Simulation summary

PBEsol (partly with r²SCAN force constants) + T-matrix and Boltzmann transport predicts that a substitutional hydrogen impurity at the carbon site (H_{C}) in 4H-SiC (4H, C k site, +1 charge state, off-center H, free-carrier scattering neglected, defect concentration 1×10²⁰ cm⁻³, directionally averaged) (remark: the same calculation in r2SCAN missed its lab check on dopants that give free carriers; from a small supercell, whose images affect the defect strongly; rough, as an atom is too loosely held to be harmonic) has a κ_lat at 300 K with the defects modeled as pure mass disorder of 405 W/m-K.